When Lu$_2$OSeF$_2$ in R$\bar{3}$m ((11$\bar{2}$0) biaxial strain, ε = +2%) is calculated with DFT-PBEsol, the average volume per atom is 14.8 Å³/atom.
When Cu$_3$Hg$_2$Zn in P$\bar{3}$m1 is calculated with DFT-HSE06, the computed electronic band gap is 0.00 eV.
When Au$_6$PdMg in I4/mmm is calculated with TM, the computed electronic band gap is 0.00 eV.
When TiLaAs in P4/nmm is calculated with SCAN, the average volume per atom is 22.6 Å³/atom.
We ran DFT (LDA) on IrRbS$_2$ in P$\bar{3}$m1 and found that its average volume per atom is 20.4 Å³/atom.
When cubic OsBaO$_3$ (at p = 4 GPa) is calculated with DFT-r2SCAN (remark: without LO-TO splitting), the ω$_{max}$(Γ) is 588 cm^-1.
When AlAuCs$_2$H$_6$ in Cm is calculated with DFT-PBEsol, the ρ$_{calc}$ is 4.222 g/cm3, the mean nearest-neighbor separation is 1.900 Å, the cell parameter a is 8.805 Å, the lattice constant b is 8.966 Å, the lattice parameter c is 6.193 Å and the lattice angle β of the conventional cell is 127.1 deg.
When LuLiC$_2$O$_6$ in R$\bar{3}$ is calculated with r2SCAN+D4, the lowest optical phonon frequency at Γ (imaginary shown as negative) is 104.2 cm^-1, the one-third of the trace of the high-frequency dielectric tensor is 2.894, the mean long-wavelength refractive index is 1.701 and the extraordinary minus ordinary refractive index is -0.215.
We ran DFT-r2SCAN on PdTiS$_2$ in R$\bar{3}$m and found that its density of states within about 0.2 eV of the Fermi energy is 0.498 states/eV per atom, its average band velocity magnitude at E$_F$ is 2.836 10⁵ m/s, its direction-averaged ω$_p$ is 2.582 eV, its ab-plane unscreened plasma frequency is 2.412 eV, its Drude plasma energy ħω_p along the c axis is 2.893 eV and its bulk resistivity × MFP, directional mean is 27.61 10⁻¹⁶ Ω m².
We ran DFT-r2SCAN on LaS$_2$ in C2/m and found that its computed electronic band gap is 2.15 eV.
We ran rVV10 on BSF in Amm2 and found that its lowest optical phonon frequency at Γ (imaginary shown as negative) is 92.75 cm^-1.
When ZnCuAgSiTe$_3$Se in P1 is calculated with DFT-PBEsol, the heat of formation is -0.17 eV/atom.